We ran r2SCAN with HSE06 band edges on germanium-site aluminum in monoclinic Cu2GeS3 (in the growth that favours it most) and found that its E_form at the VBM (q = 0) is 0.80 eV and its E_form at the VBM (q = -1) is 0.85 eV.
When Pm on Cu's site in MgCuP (space group Pnma) (in the growth that favours it most) is calculated with r2SCAN with HSE06 band edges (remark: further charges may be stable), the E_form at the VBM (q = +2) is 4.55 eV, the E_form at the VBM (q = +1) is 4.85 eV and the E_form at the VBM (q = 0) is 5.34 eV.
When a scandium-site vacancy in ScYO2Se (space group P21/m, #11) (in the growth that favours it most) is calculated with r2SCAN with HSE06 band edges, the E_form at the VBM (q = +3) is 3.05 eV, the E_form at the VBM (q = -2) is 6.38 eV and the E_form at the VBM (q = -3) is 7.22 eV.
We ran r2SCAN with HSE06 band edges on silicon-site aluminum in pseudocubic Si3P4 (space group P-43m, #215) (in the growth that favours it most) and found that its E_form at the VBM (q = 0) is 1.40 eV and its E_form at the VBM (q = -1) is 1.43 eV.
When an interstitial zinc atom in WO3 (space group P21/c, #14) (in the growth that favours it most) is calculated with r2SCAN with HSE06 band edges (remark: further charges may be stable), the E_form at the VBM (q = +2) is -4.76 eV, the E_form at the VBM (q = +1) is -1.74 eV and the E_form at the VBM (q = 0) is 1.33 eV.
When antisite arsenic on the silver sublattice in AgK2As3Se6 (space group P21/c, #14) (in the growth that favours it most) is calculated with r2SCAN+rVV10 with HSE06 band edges (remark: further charges may be stable), the E_form at the VBM (q = +2) is -0.21 eV, the E_form at the VBM (q = +1) is 0.48 eV and the E_form at the VBM (q = 0) is 1.11 eV.
We ran r2SCAN with HSE06 band edges on an interstitial hydrogen atom in V3AlO9 (space group C2/c, #15) (in the growth that favours it most) and found that its E_form at the VBM (q = +1) is -2.10 eV, its E_form at the VBM (q = 0) is 0.64 eV and its E_form at the VBM (q = -1) is 5.30 eV.
When silver-site strontium in AgK5O2S (space group P4/mmm, #123) (in the growth that favours it most) is calculated with r2SCAN+rVV10 with HSE06 band edges, the E_form at the VBM (q = +1) is 0.09 eV, the E_form at the VBM (q = 0) is 2.00 eV and the E_form at the VBM (q = -1) is 4.97 eV.
When the oxygen self-interstitial in Ga2MgO4 (space group P4122, #91) (in the growth that favours it most) is calculated with r2SCAN with HSE06 band edges (remark: further charges may be stable), the E_form at the VBM (q = +1) is 2.34 eV, the E_form at the VBM (q = 0) is 3.80 eV, the E_form at the VBM (q = -1) is 7.84 eV and the E_form at the VBM (q = -2) is 11.89 eV.
We ran r2SCAN+rVV10 with HSE06 band edges on an interstitial hydrogen atom in Zn4CdTe4S (space group Imm2, #44) (in the growth that favours it most) and found that its E_form at the VBM (q = +1) is 1.03 eV and its E_form at the VBM (q = -1) is 3.16 eV.
When silicon-site phosphorus in Ca2SiS4 (space group Pnma, #62) (in the growth that favours it most) is calculated with r2SCAN with HSE06 band edges, the E_form at the VBM (q = +1) is -1.21 eV, the E_form at the VBM (q = 0) is 1.72 eV, the E_form at the VBM (q = -1) is 4.01 eV, the E_form at the VBM (q = -2) is 8.15 eV and the E_form at the VBM (q = -3) is 12.33 eV.
We ran r2SCAN with HSE06 band edges on indium-site tin in AlInZnO4 (space group Cmcm, #63) (in the growth that favours it most) and found that its E_form at the VBM (q = +1) is -2.53 eV and its E_form at the VBM (q = 0) is 0.77 eV.
We ran r2SCAN with HSE06 band edges on O vacancy in CoBO3 (space group R-3c) (in equilibrium with the phases into which the crystal would decompose) and found that its E_form at the VBM (q = +2) is 1.58 eV, its E_form at the VBM (q = +1) is 1.94 eV, its E_form at the VBM (q = 0) is 4.29 eV and its E_form at the VBM (q = -1) is 6.67 eV.
We ran r2SCAN+rVV10 with HSE06 band edges on calcium-site yttrium in B1 CaSe (in the growth that favours it most) and found that its E_form at the VBM (q = +1) is -2.50 eV and its E_form at the VBM (q = 0) is 0.42 eV.
We ran r2SCAN with HSE06 band edges on La on Sr's site in Sr2CaWO6 (space group P21/c) (in the growth that favours it most) (remark: further charges may be stable) and found that its E_form at the VBM (q = +1) is -3.74 eV and its E_form at the VBM (q = 0) is 0.13 eV.
We ran r2SCAN with HSE06 band edges on aluminum-site magnesium in AlAg2BSe4 (space group I-4, #82) (in the growth that favours it most) and found that its E_form at the VBM (q = 0) is 0.89 eV and its E_form at the VBM (q = -1) is 1.10 eV.